First-principles data

formula & symmetry & system & functional & length of the adsorbed CO's bond [Å] \\
\hline
NaBe6Br13 & R-3 & (10-10) surface & r²SCAN+rVV10 & 1.122 \\